Calculated properties

Q: What does rev-vdW-DF2 give for a sheet of GeSb2Te4 (space group R3m) (1 layer)?
A: The computed band gap is 0.38 eV.

Task: estimate the WC result for the (001) B20 PtAl surface (space group P213, #198) (9.8 Å film) (remark: doubtful: it includes the strain energy of another functional's geometry).
Answer: surface energy σ 1.61 J/m²